Simulation summary

Si(100)-(2×1), with one Cl on each dimer atom, etch step (*Si)2(*SiCl)Si• + CF4(g) → (*Si)2(*SiCl)SiF + CF3(g) (the dangling bond taking F from CF4), 1.18 nm² cell / transition-state theory on HSE06-D3(BJ)//r2SCAN+rVV10 (remark: this method missed its lab check on barriers; semilocal DFT tends to lower or remove radicals' barriers) / log10 of the reaction rate per free site in s⁻¹ from the gas phase at 1 Torr and 25 °C -18.8 / log10 of the reaction rate per free site in s⁻¹ from the gas phase at 1 Torr and 250 °C -9.2 / log10 of the reaction rate per free site in s⁻¹ from the gas phase at 1 Torr and 600 °C -3.8 / decadic logarithm of the barrier-crossing rate constant in s⁻¹ from the adsorbed state at 25 °C -10.5
α-quartz SiO$_{2}$(0001) with a geminal silanol density of 9.7 nm⁻², etch step (*O)2SiF2 + CH2F2(g) → (*O)SiF3 + *OCH2F (CH2F2 breaking the Si-O back bond), A$_{cell}$ = 1.44 nm² / transition-state theory on r2SCAN+rVV10 (remark: this method missed its lab check on barriers; a lower path may exist) / log10 of the reaction rate per free site in s⁻¹ from the gas phase at 1 Torr and 25 °C -43.8 / log10 of the reaction rate per free site in s⁻¹ from the gas phase at 1 Torr and 250 °C -24.7 / log10 of the reaction rate per free site in s⁻¹ from the gas phase at 1 Torr and 600 °C -14.3 / decadic logarithm of the barrier-crossing rate constant in s⁻¹ from the adsorbed state at 25 °C -39.3 / decadic logarithm of the barrier-crossing rate constant in s⁻¹ from the adsorbed state at 250 °C -17.9 / decadic logarithm of the barrier-crossing rate constant in s⁻¹ from the adsorbed state at 600 °C -6.4